Simulation summary

crystal; case; theory; remark; peak electron-impact TICS [Å²]; electron energy at which the ionization cross section peaks [eV]
gaseous Co(CO)2(NO)(N2); name: dicarbonyl(dinitrogen)(nitrosyl)cobalt; binary-encounter-Bethe (BEB) theory on Hartree-Fock orbitals with an ωB97M-V threshold; "not checked against measurements; its ionization threshold is unsure; Hartree-Fock's electronic state may differ from DFT's; spin-contaminated"; 12.7; 107
gaseous ReBr3; name: rhenium tribromide; binary-encounter-Bethe (BEB) theory on Hartree-Fock orbitals with an ωB97M-V threshold; "not checked against measurements; Hartree-Fock's electronic state may differ from DFT's"; 15.9; 65
gaseous AlMe2Br; name: bromodimethylaluminium; binary-encounter-Bethe (BEB) theory on Hartree-Fock orbitals with an ωB97M-V threshold; not checked against measurements; 12.9; 65
gaseous La(SiH3)Cl2; name: dichloro(silyl)lanthanum; binary-encounter-Bethe (BEB) theory on Hartree-Fock orbitals with an ωB97M-V threshold; "not checked against measurements; Hartree-Fock's electronic state may differ from DFT's"; 16.3; 63
gaseous Rh(EtCp)(CO)2; name: dicarbonyl(ethylcyclopentadienyl)rhodium; binary-encounter-Bethe (BEB) theory on Hartree-Fock orbitals with an ωB97M-V threshold; "not checked against measurements; Hartree-Fock's electronic state may differ from DFT's"; 25.3; 82
gaseous H3PO3; name: phosphonic acid; binary-encounter-Bethe (BEB) theory on Hartree-Fock orbitals with an ωB97M-V threshold; not checked against measurements; 7.62; 94
gaseous IrCp(PMe3); name: (cyclopentadienyl)(trimethylphosphine)iridium; binary-encounter-Bethe (BEB) theory on Hartree-Fock orbitals with an ωB97M-V threshold; "not checked against measurements; Hartree-Fock's electronic state may differ from DFT's"; 30.2; 71
gaseous InMe2(OCH2CF3); name: dimethyl(2,2,2-trifluoroethoxo)indium; binary-encounter-Bethe (BEB) theory on Hartree-Fock orbitals with an ωB97M-V threshold; not checked against measurements; 17.2; 92